First-principles data

According to PBEsol, Pt_6/θ-TaN(0001) with 1 ML NH occupying the next N sites (most stable isomer not lying flat on the surface) (remark: an idealized termination) has a shortest Pt-Pt distance within the cluster of 2.51 Å, a shortest distance to a surface H atom of 2.16 Å, a net Bader charge on the cluster of 0.09 e, a net Hirshfeld spin moment on the cluster of 1.8 μB and an adhesion energy against the free cluster frozen in this shape (positive if bound) of 5.10 eV.